Computed values

formula & symmetry & system & theory & remark & log10 of the vacancies per host atom needed to trap half of the I (100 °C) & log10 of the vacancies per host atom needed to trap half of the I (400 °C) & log10 of the vacancies per host atom needed to trap half of the I (800 °C) \\
\hline
Ni & Fm$\bar{3}$m & I trapped at a vacancy, FM & RPBE & not checked against measurements; the lowest interstitial has a host atom off its site, which may take a high barrier to reach; in the undisturbed crystal it would dissolve less, bind to vacancies more strongly and perhaps move faster; the small cell strains the interstitial, raising its energy & -71.8 & -39.1 & -24.0 \\
intermetallic TiAl$_{3}$ & I4/mmm & I trapped at a vacancy of Ti & r²SCAN+rVV10 on rescaled r²SCAN geometries & not checked against measurements; the lowest interstitial has a host atom off its site, which may take a high barrier to reach; a lower, broken-up form of the interstitial isn't counted & -44.6 & -25.2 & -16.2 \\
Ni3Si & Pm-3m & I trapped at a vacancy of Si & r²SCAN+rVV10 on rescaled r²SCAN geometries & not checked against measurements; the lowest interstitial has a host atom off its site, which may take a high barrier to reach; the whole cell distorts with the interstitial, so it may depend much on the cell's size; the small cell strains the interstitial, raising its energy & -96.3 & -52.8 & -32.5 \\